With HSE06 hybrid DFT, we obtain for interstitial-type O defect near the boundary of non-crystalline SiO$_{2}$ on non-crystalline InGaZnO$_{4}$ (1.2 Å into the amorphous InGaZnO4 from interface 1, bonded to 1 In + 1 O at charge +2, bonded to 2 Ga + 1 In at charge -2) (remark: one site in one model; the defect moves or rebonds away from this site; this method missed its lab check; includes rebonding) a charge transition level above the a-InGaZnO$_{4}$ VBM for +1 → 0, at the fixed geometry of the initial charge state of 3.19 eV, a lattice relaxation energy following the vertical +1 → 0 transition of 1.92 eV and a mass-weighted displacement ΔQ between charge states +1 and 0 of 21.0 amu^½ Å.